First-principles data

C₂H₆* → 2 CH₃* on Si/Ti-terminated Ti₅Si₃(0001) by RPBE//rev-vdW-DF2 (remark: the program warned about an electronic state; its magnetic state may differ from rev-vdW-DF2's; the reactant is unbound in this method, so this means little) -> activation energy from the adsorbed reactant 1.91 eV
dissociative electron capture by gaseous SnCl₂(OH)₂ to give SnCl(OH)₂⁻ and atomic chlorine by r2SCAN-D4//ωB97X-D3(BJ) (remark: not checked against measurements) -> minimum energy thermochemically required for the reaction at 0 K 0.28 eV
gas-phase dissociative electron attachment e⁻ + AlCl(OEt) → AlCl⁻ + OEt by ωB97M-V//ωB97X-D3(BJ) (remark: not checked against measurements; a structure keeps a stray imaginary mode) -> minimum energy thermochemically required for the reaction at 0 K 2.55 eV
4H-silicon carbide, interstitial germanium (Geᵢ) diffusion, path: the lowest for long-range travel within one plane, charge 0 by DFT-HSE06 (remark: a rival form or path lies close; not checked against measurements) -> ΔP_min, lowest principal value of the transition-state elastic dipole tensor less the orientational average of the ground-state one (P > 0 for expansion) -20.8 eV, intermediate principal value of the saddle-point elastic dipole tensor relative to the orientation-averaged ground state (positive = expansive) -2.9 eV, maximum eigenvalue of the elastic dipole difference P_saddle − ⟨Pgs⟩, with ⟨ ⟩ the average over orientations (positive = expansive) 7.1 eV
amorphous In-Zn oxide (In:Zn = 2:1), In atom (with a share of the trapped electrons; neighbours O at 2.21, 2.21, 2.26, 2.30 and 2.37 Å; nearest metal In at 3.22 Å; 1.79 Å from the defect) at an O vacancy (charge 0; the missing O was bonded to 3 In; nearest metals In at 1.7 Å, In at 1.8 Å, In at 2.8 Å, In at 3.3 Å and In at 3.7 Å) by r2SCAN ΔSCF (remark: not checked against measurements; a learned potential made the glass) -> EB(In 3d) − ⟨EB(In 3d, defect-free film)⟩ 0.02 eV
reaction RuCp2(g) + CH3CH2OH(g) → Ru(s) + 2 CpH(g) + CH3CHO(g) by CCSD(T) with measured sublimation enthalpies -> enthalpy of reaction at 298 K 1.23 eV
bare (1̄11) surface of monoclinic HfO₂, band of the antisymmetric C-H stretch of CH3 bonded to Si (6 modes per cell) at the reacting site after the step SiMe3(NMe2) → SiMe3* + NMe2*, 1.3 nm² cell by rev-vdW-DF2 (remark: not checked against measurements; the product may have lower forms) -> absolute IR intensity A per cell (E-field perpendicular to the surface) 21 km/mol
amorphous SiO2 with 4.1 OH per nm², reaction O-H* + RuO4 → O-RuO3(OH)* at a full inhibitor layer of butylphosphonic acid (bound by BuPO3H2 + OH* → PC4H10O3* + H2O; 3.4 per nm²), less one molecule per cell,, 1.45 nm² cell by optB88-vdW//r2SCAN+rVV10 (remark: not checked against measurements; one patch of a glass that a learned potential made; the slab has a lower form) -> final-state energy with products adsorbed, relative to reactants at infinite separation 0.45 eV
unsupported ultrathin film of rutile-phase GeO₂ (P42/mnm) consisting of 4 cation planes parallel to (101), bare by r2SCAN+rVV10 (remark: not checked against measurements; the k-mesh can miss a band edge) -> electron affinity (EA) based on the bulk conduction band edge, averaged over the top and bottom surfaces 5.29 eV
gas-phase ion-pair dissociation e⁻ + IrFCl₂ → IrCl₂⁺ + F⁻ + e⁻ by B2GP-PLYP-D3(BJ)//ωB97X-D3(BJ) (remark: not checked against measurements) -> minimum energy thermochemically required for the reaction at 0 K 9.71 eV
a-InGaZnO₄ obtained at a quenching rate of 270 K ps⁻¹, O atom (bonded to 1 In and 2 Ga; 2.99 Å from the defect) at an O vacancy (charge 0; the missing O was bonded to 1 In, 2 Ga and 1 Zn; nearest metals In at 1.2 Å, Ga at 1.7 Å, Ga at 2.3 Å, Zn at 2.6 Å and In at 3.6 Å) by HSE06 on r2SCAN geometries (remark: such values missed their lab check; a learned potential made the glass) -> ¹⁷O quadrupolar coupling constant C_Q 4.95 MHz
gas-phase reaction Al(CH2CHCH2)I2 → Al(CH2CHCH2)I + I by a collision-limit estimate on PBE0-D3(BJ) with Lindemann falloff (remark: not checked against measurements) -> log10 of the upper-bound first-order rate constant (s⁻¹) at 300 °C under 100 Pa of N₂ -12.3
cobalt (P6₃/mmc), decohesion at a (0001) layer of titanium atoms substituting for cobalt, 4.78 Ti per nm² or 1 per 4 primitive cells of the plane, neutral cell, cut between atomic planes 1.98 Å apart by RPBE on rescaled PBEsol geometries (remark: not checked against measurements) -> change in work of separation per Ti solute atom vs. the undoped crystal, without surface relaxation 0.02 eV, critical cleavage stress σc for rigid separation, estimated at the PBEsol peak-stress opening 28.0 GPa, relative change in cohesive strength vs. the pure crystal (estimated at the separation where the PBEsol traction peaks) -3.1 %
gas-phase dissociative electron attachment e⁻ + Et2S → CH3CH2S⁻ + C2H5, parent molecule: diethyl sulfide by PBE0-D3(BJ)//ωB97X-D3(BJ) (remark: not checked against measurements) -> minimum energy thermochemically required for the reaction at 0 K 1.17 eV
two-atom system of uncharged P and Ar in free space, lowest electronic state found, relative to the separate atoms by scalar-relativistic MP2 (remark: not checked against measurements) -> V(r = 1.6 Å) 7.580 eV, V(r = 1.8 Å) 4.255 eV, V(r = 2 Å) 2.869 eV, V(r = 2.2 Å) 2.202 eV, V(r = 2.4 Å) 1.231 eV, V(r = 2.6 Å) 0.664 eV
amorphous In-Ga-Zn oxide (In:Ga:Zn = 3:1:1), O atom (bonded to 2 In and 1 Zn; 3.08 Å from the defect) at an O vacancy holding one H (charge -1; as H on metal; the missing O was bonded to 3 In and 1 Ga; nearest metals Ga at 1.4 Å, In at 2.0 Å, In at 2.5 Å, In at 3.6 Å and Ga at 3.9 Å) by DFT-r2SCAN (remark: not checked against measurements; a learned potential made the glass; metals trap two of the electrons, and in HSE06 such forms are almost never as stable as charge +1; without the cell's charged background, about 0.2 eV higher per unit of positive charge; with the core hole its sign may differ) -> initial-state ΔBE(O 1s) vs. the O mean in the defect-free film -0.24 eV, initial-state O 1s core-level binding energy shift relative to the same atom in the defect-free structure 0.13 eV